DFT results

TASK run on rhombohedral Sc2CaSnO6 (space group R3) finished: hole effective mass (harmonic mean over directions) = 2.632 m_0
r²SCAN+D3(BJ) run on monoclinic W2NbS3Se3 (space group Cm) finished: ρ = 7.471 g/cm^3, ⟨dNN⟩ = 2.453 Å, cell length a = 17.14 Å, lattice parameter b = 3.298 Å, length of lattice vector c = 6.548 Å, interaxial angle β in the conventional cell = 107.5 deg